Computed values

According to r²SCAN+U, K2Mn3V2O8(CO3) (P6_3/m) (T/K = 300) has a frequency at 50% cumulative lattice thermal conductivity of 62 1/cm and a frequency at 90% cumulative lattice thermal conductivity of 173 1/cm.
According to r²SCAN+rVV10, RbBa4Sb3O (I4/mcm) (at 600 K) has a frequency at 50% cumulative lattice thermal conductivity of 29 1/cm and a frequency at 90% cumulative lattice thermal conductivity of 103 1/cm.